[DFT-HSE06] Na4MgZnCl4Br4 [Immm]: formation enthalpy = -1.69 eV per atom
[MS1] beta-ZnP2 [P21/c] (remark: doubtful: it includes the strain energy of another functional's geometry): formation enthalpy = -0.26 eV per atom; vs expt.: ZnP2 (phase not stated): formation enthalpy -24.3 kcal/mol (298 K)
[rSCAN] CuAgAs2O4 [P1] (remark: doubtful: it includes the strain energy of another functional's geometry): formation enthalpy = -0.91 eV per atom
[DFT-r2SCAN] Mg2Zn3S2Te3 [R3m]: formation enthalpy = -0.88 eV per atom
[DFT-r2SCAN] Mo3PtS4Te4 [R3m]: formation enthalpy = -0.54 eV per atom
[DFT-PBEsol] TaMoN2 [P-3m1]: formation enthalpy = -0.89 eV per atom
[GAM] Cs2Hg2Br2I3Cl [Pm]: formation enthalpy = -1.02 eV per atom
[PET-MAD-S 1.6 (machine-learned potential)] Ca4CuSe5 [Immm]: formation enthalpy = -1.77 eV per atom
[PET-OMat-S (machine-learned potential)] Zn3Ga2Ge3N8 [P-4]: formation enthalpy = -0.28 eV per atom
[DFT-r2SCAN] Pb2Sn4S3Se3 [P2/m]: formation enthalpy = -0.49 eV per atom
[MACE-MPA-0 (machine-learned potential)] Sc3Bi2Te [C2/c]: formation enthalpy = -0.85 eV per atom
[DFT-r2SCAN] Ca2MgSbBi [Cmc21]: formation enthalpy = -0.99 eV per atom